Computed values

the reaction Co(tmeda)Cl2* → Co(CH3N(CH2)CH2CH2N(CH3)CH3)Cl2* + H* on Si-terminated CoSi2(111) precovered with 6.1 Co per nm² (1.49 nm² cell, tmeda: tetramethylethylenediamine) was studied in rev-vdW-DF2 (remark: this method missed its lab check on clean surfaces' barriers; an adsorbed state may be short-lived; the barrier may be too high, as the path starts above the reactants' lowest state), where its forward activation barrier from the adsorbed reactant equals 0.86 eV.

Within HSE06 on r²SCAN geometries, a Zn atom (bonded to 3 O at 1.86 to 1.93 Å) in amorphous ternary oxide containing gallium and zinc in a mole ratio of 2 to 1 (melt-quench model no. 8, without defects) (remark: such values missed their lab check; a learned potential made the glass) is found to have a QCC C_Q for Zn-67 of 50.7 MHz.

An unsupported (001) film with a thickness of 0.55 nm, made of HfSi2 (hafnium disilicide) (Cmcm) (number of atomic layers: 3, T: 300 K, transport axis: [100]) was studied in PBEsol + non-self-consistent spin-orbit coupling on rescaled r²SCAN geometries (remark: not checked against measurements), where its Sharvin conductance per unit width equals 5.33 G₀/nm, its ballistic conductance per unit cross-sectional area equals 0.762 ×10¹⁵ S/m², its ballistic conductance per unit area relative to bulk equals 2.06 and its bulk-normalized conductivity (CRTA, same τ as bulk) equals 1.75.

Pca2₁ ZrO2 with La on 12.5% and Mo on 6.25% of the cation sites (σ = 0, Zr26La4Mo2O64 SQS (one configuration), monodomain, direction 1 = longest axis, direction 3 = +P defined from the fluorite structure) was studied in r²SCAN+rVV10 (remark: not checked against measurements), where its effective piezoelectric coefficient d33,f of a clamped film along c equals -6.99 pm/V.

Within rev-vdW-DF2//r²SCAN+rVV10, the etch step (*N)2ZrF2 + HF(g) → (*N)ZrF3 + *NH (HF breaking the Zr-N back bond; once the site has reacted with 1 HF; Zr in place of the reacting Si atom; the site also has a dative bond to *NH; the site also has a dative bond to *NH2) on β-Si3N4(0001) with 6.0 NH2 and 6.0 NH per nm² (1.50 nm² cell) (remark: r2SCAN+rVV10 missed its lab check on barriers; a higher saddle may lie on the way; the saddle covers only a later part of the step; the saddle covers only part of the step; the saddle may be that of another motion) is found to have a reverse activation barrier of 0.79 eV.

Within HSE06 on r²SCAN geometries, a Ga atom (bonded to 4 O; 3.05 Å from the defect) at an O vacancy (charge +2; the missing O was bonded to 3 Ga; nearest metals Ga at 2.3 Å, Ga at 2.3 Å, Ga at 2.9 Å, Zn at 3.0 Å and Ga at 3.0 Å) in amorphous In-Ga-Zn oxide (In:Ga:Zn = 1:4:1) (remark: such values missed their lab check; a learned potential made the glass; includes a lasting rearrangement of the glass) is found to have a C_Q(⁷¹Ga) of -17.4 MHz.

Within HSE06 + one-dimensional multiphonon theory, hafnium substituting for indium next to a gallium vacancy in InGaZnO4 (IGZO) (P2/m) (with an ordered cation distribution, In sublattice site surrounded by 6 O at 2.19 Å on average, net spin moment 3 μB when the charge is +3 and 2 μB when it is +2) (remark: the same atoms are lower as another defect; the spin is unsure; the carrier changes its orbital on the way; from an extrapolated curve; other routes probably dominate; such values missed their lab check badly, and real capture can be far faster) is found to have an electron-capture cross section of the +3 charge state at 300 K, direct multiphonon process of 4e-18 cm², an electron-capture cross section of the +3 charge state at 150 K, direct multiphonon process of 3.3e-19 cm², an electron-capture cross section of the +3 charge state at 450 K, direct multiphonon process of 2.5e-17 cm², a nonradiative electron capture coefficient at 300 K, direct multiphonon emission, for a center initially in charge state +3 of 9.2e-11 cm³/s and a thermal activation energy of σ_n near 300 K, electron capture at q = +3 of 0.12 eV.

Within r²SCAN ΔSCF on HSE06 geometries, a Ge atom (bonded to 1 B at 2.08 Å, 2 Si at 2.38 to 2.40 Å and 1 Ge at 2.43 Å; bonded to the added B; 1.7 Å into the Si0.75Ge0.25 from the Si0.75Ge0.25/SiO2 interface at the channel's lower face) at a Si dangling bond (backed by two Ge and one O) with B in place of the Si (charge 0; 0.9 Å into the Si0.75Ge0.25 from the Si0.75Ge0.25/SiO2 interface at the channel's lower face) in a stack of HfO2/SiO2 gate stack on Si0.75Ge0.25(001) biaxially strained to Si (remark: atoms' shifts narrowly missed their lab check; one small model of the interface; the alloy is an ordered stand-in) is found to have a ΔE_B(Ge 2p) relative to the same atom in the defect-free system of -0.04 eV.

Within DD-RSH-CAM, interstitial Au in Al7BN8 (Cm) (an ordered alloy) (remark: a lower state may be missing; spin-orbit coupling matters here, and is left out; less sure for a partly filled d or f shell; a charge may not be stable; this method missed its lab check) is found to have a (3+/2+) level relative to the valence band maximum of 0.38 eV, a (3+/2+) level's depth below the conduction band minimum of 5.52 eV, a (2+/1+) level relative to the valence band maximum of 0.49 eV, a (2+/1+) level's depth below the conduction band minimum of 5.40 eV, a (1−/2−) level relative to the valence band maximum of 4.96 eV and a (1−/2−) level's depth below the conduction band minimum of 0.93 eV.

the gas-phase reaction SnCl2F2 + HF → SnClF3 + HCl was studied in ωB97M-V//ωB97X-D3(BJ), where its reaction enthalpy ΔH_r (298 K) equals 33.6 kJ mol⁻¹, its ΔG_r at 1 bar and 100 °C equals 33.6 kJ mol⁻¹, its ΔG_r at 1 bar and 200 °C equals 33.5 kJ mol⁻¹, its ΔG_r at 1 bar and 300 °C equals 33.4 kJ mol⁻¹ and its ΔG_r at 1 bar and 400 °C equals 33.4 kJ mol⁻¹.

Within rev-vdW-DF2, CH2NH2/Ti5Si3(0001) with mixed Si/Ti termination (remark: the program warned about an electronic state) is found to have a sum of net atomic Bader charges over the adsorbate of -0.59 e, a work-function difference between the surface with and without the adsorbate, one adsorbate per 1.44 nm² of -0.57 eV and a largest harmonic frequency of the adsorbed species of 3452 cm^-1.

An O atom (bonded to 2 Ga and 1 Zn; 2.89 Å from the defect) at an O vacancy holding two H (charge +2; as one H on metal and a hydroxyl; the missing O was bonded to 2 Ga and 1 Zn; nearest metals Zn at 1.7 Å, Ga at 1.8 Å, Ga at 3.0 Å, Ga at 3.1 Å and Ga at 3.6 Å) in amorphous ternary oxide containing gallium and zinc in a mole ratio of 1 to 1 was studied in HSE06 on r²SCAN geometries (remark: such values missed their lab check; a learned potential made the glass; includes a lasting rearrangement of the glass), where its oxygen-17 quadrupolar coupling C_Q equals 5.86 MHz.